DFT results

* e + HfHCl → H + HfCl+ + 2e (dissociative ionization, gas phase): CCSD(T)//ωB97X-D3(BJ) (remark: not checked against measurements) thermochemical onset at 0 K 9.89 eV
* gas-phase dissociative ionization e⁻ + AsCl2(NEtMe) → AsCl2 + NEtMe⁺ (rearranged) + 2 e⁻: PBE0-D3(BJ)//ωB97X-D3(BJ) (remark: not checked against measurements) thermochemical onset at 0 K 7.72 eV
* the gas-phase dissociative electron attachment e⁻ + Rh(CO)3(NO) → Rh(CO)3 + NO⁻: r2SCAN-D4//ωB97X-D3(BJ) (remark: not checked against measurements; the double hybrid and the other functionals disagree) thermochemical onset at 0 K 1.64 eV
* electron attachment to an isolated IrCl2(NH2) molecule with dissociation into neutral IrCl2 and the NH2⁻ anion: r2SCAN-D4//ωB97X-D3(BJ) (remark: not checked against measurements) thermochemical onset at 0 K 2.15 eV
* the gas-phase ion-pair formation e⁻ + AlMe2(CH2SiMe3) → AlMe2⁺ + CH2SiMe3⁻ + e⁻: PBE0-D3(BJ)//ωB97X-D3(BJ) (remark: not checked against measurements) thermochemical onset at 0 K 8.94 eV
* gas-phase dissociative electron attachment e⁻ + Sn(nBu)Cl2 → Sn(nBu)Cl + Cl⁻: r2SCAN-D4//ωB97X-D3(BJ) (remark: not checked against measurements) thermochemical onset at 0 K -0.83 eV
* the gas-phase ion-pair formation e⁻ + SiF2Cl2 → SiFCl2⁺ + F⁻ + e⁻: PBE0-D3(BJ)//ωB97X-D3(BJ) (remark: not checked against measurements) thermochemical onset at 0 K 11.52 eV
* the gas-phase dissociative electron attachment e⁻ + Hf(O)H → HfO⁻ + H: r2SCAN-D4//ωB97X-D3(BJ) (remark: not checked against measurements) thermochemical onset at 0 K 1.68 eV
* the gas-phase dissociative ionization e⁻ + VI4 → VI3 + I⁺ + 2 e⁻: r2SCAN-D4//ωB97X-D3(BJ) (remark: not checked against measurements; includes a large, rough spin-orbit shift) thermochemical onset at 0 K 12.50 eV
* gas-phase dissociative ionization e⁻ + RhMe2 → RhMe⁺ + CH3 + 2 e⁻: PBE0-D3(BJ)//ωB97X-D3(BJ) (remark: not checked against measurements) thermochemical onset at 0 K 10.21 eV
* process MoOBr4(g) + e⁻ → MoBr4(g) + O⁺(g) + 2e⁻: B2GP-PLYP-D3(BJ)//ωB97X-D3(BJ) (remark: not checked against measurements) thermochemical onset at 0 K 18.64 eV
* process ReOCl3(g) + e⁻ → ReOCl2(g) + Cl⁺(g) + 2e⁻: CCSD(T)//ωB97X-D3(BJ) (remark: not checked against measurements; some of this molecule's thresholds have a large triples correction) thermochemical onset at 0 K 15.88 eV